Simulation summary

compound & space group & system & method & remark & surface energy per unit area [J m⁻²] \\
\hline
ordered InAs0.4Sb0.6(11-20) slab & R-3m & thickness t = 8.2 Å & HISS & doubtful: it includes the strain energy of another functional's geometry & 0.4 \\
Nb2CrFe3 & P63/mmc & (10-10) surface, 8.3 Å film & MACE-MPA-0 (machine-learned potential) & - & 2.5 \\
CoCu3Al6(11-20) slab & P3m1 & thickness t = 6.1 Å & SevenNet-0 (machine-learned potential) & - & 1.0 \\
ordered Mg2Si0.25Sn0.75(111) slab & Pm-3m & thickness t = 11.5 Å & PBEsol & - & 0.5 \\
TiNi4Cu3(100) slab & I4/mmm & thickness t = 3.6 Å & EAM (force field) & - & 1.7 \\
Nd2Fe2O3Se2 & I4/mmm & (100) surface, 3.9 Å film & r2SCAN & - & 0.8 \\
MgCu5(100) slab & C2/m & thickness t = 11.6 Å & SG4 & doubtful: it includes the strain energy of another functional's geometry & 1.9 \\
avogadrite (KBF4) & Pnma & (100) surface, 8.6 Å film & HISS & doubtful: it includes the strain energy of another functional's geometry & 0.2 \\